First-principles data

With r2SCAN meta-GGA, we obtain for 33R-silicon carbide an elastic tensor component C11 of 524 GPa, an elastic tensor component C12 of 110 GPa, an elastic tensor component C13 of 51.8 GPa, an elastic tensor component C33 of 576 GPa, an elastic tensor component C44 of 174 GPa and an elastic tensor component C14 of 5.0 GPa.
Calculations on MgSiAsP [Cc] with r2SCAN meta-GGA yield an elastic tensor component C46 of -0.9 GPa.
With r2SCAN meta-GGA, we obtain for lithium zinc silicate [Pmn2₁] an elastic tensor component C11 of 230 GPa, an elastic tensor component C12 of 74.0 GPa, an elastic tensor component C13 of 62.9 GPa, an elastic tensor component C22 of 155 GPa, an elastic tensor component C23 of 51.2 GPa and an elastic tensor component C33 of 183 GPa.
With r2SCAN meta-GGA, we obtain for Ag₂GeS₃ [Cc] an elastic tensor component C46 of -4.2 GPa.
With r2SCAN meta-GGA, we obtain for YBO2Se [Cmc21] an elastic tensor component C11 of 128 GPa, an elastic tensor component C12 of 24.3 GPa, an elastic tensor component C13 of 23.2 GPa, an elastic tensor component C22 of 73.1 GPa, an elastic tensor component C23 of 31.1 GPa and an elastic tensor component C33 of 190 GPa.
With r2SCAN+rVV10 and r2SCAN, we obtain for Ge₂P₂S₆ [Pc] an elastic tensor component C11 of 61.5 GPa, an elastic tensor component C12 of 10.1 GPa, an elastic tensor component C13 of 6.9 GPa, an elastic tensor component C22 of 29.1 GPa, an elastic tensor component C23 of 13.7 GPa and an elastic tensor component C33 of 26.6 GPa.
With r2SCAN+rVV10 and r2SCAN, we obtain for chromium trioxide [Ama2] an elastic tensor component C44 of 2.8 GPa, an elastic tensor component C55 of 8.0 GPa and an elastic tensor component C66 of 12.9 GPa.
Calculations on BeSnAsP [Cc] with r2SCAN meta-GGA yield an elastic tensor component C44 of 62.0 GPa, an elastic tensor component C55 of 62.2 GPa, an elastic tensor component C66 of 36.4 GPa, an elastic tensor component C15 of -0.8 GPa, an elastic tensor component C25 of 0.8 GPa and an elastic tensor component C35 of -0.3 GPa.
Calculations on Ba₂MgZrS₅ [Cmc2₁] with r2SCAN+rVV10 and r2SCAN yield an elastic tensor component C11 of 105 GPa, an elastic tensor component C12 of 28.0 GPa, an elastic tensor component C13 of 36.0 GPa, an elastic tensor component C22 of 64.5 GPa, an elastic tensor component C23 of 35.8 GPa and an elastic tensor component C33 of 67.9 GPa.
Calculations on half-Heusler ErNiSb with r2SCAN meta-GGA yield an elastic tensor component C11 of 214 GPa, an elastic tensor component C12 of 48.6 GPa and an elastic tensor component C44 of 57.4 GPa.
With r2SCAN+rVV10 and r2SCAN, we obtain for half-Heusler LaPdBi an elastic tensor component C11 of 142 GPa, an elastic tensor component C12 of 49.3 GPa and an elastic tensor component C44 of 30.9 GPa.
With r2SCAN meta-GGA, we obtain for Zn₂ScSbO₆ [R3] an elastic tensor component C11 of 326 GPa, an elastic tensor component C12 of 151 GPa, an elastic tensor component C13 of 123 GPa, an elastic tensor component C33 of 270 GPa, an elastic tensor component C44 of 80.5 GPa and an elastic tensor component C14 of -3.8 GPa.